Simulation summary

Crystal  Symmetry  System  Theory  Remark  Result
B6PAs3Sb2  P3m1  -  PET-OMat-S (machine-learned potential)  -  frequency of the lowest Γ-point optical mode (negative values denote imaginary frequencies) 64.72 cm⁻¹; orientation-averaged phonon thermal conductivity at room temperature 180.0 W/(m K); in-plane (⊥ c) lattice thermal conductivity at room temperature 237.4 W/(m K); phonon thermal conductivity along the c-axis at room temperature 65.28 W/(m K); average lattice thermal conductivity of the isotopically pure crystal at room temperature 204.0 W/(m K)
LuNbAl4  F-43m  -  MACE-MPA-0 (machine-learned potential)  -  bulk modulus 133 GPa
AgCuGa2O4  P-6m2  at 1.5 GPa  MACE-MPA-0 (machine-learned potential)  without LO-TO splitting  ω_max(Γ) 669 cm⁻¹
KLaSi2O6  Fm-3m  -  LC-ωPBE  without LO-TO splitting  ω_max(Γ) 857 cm⁻¹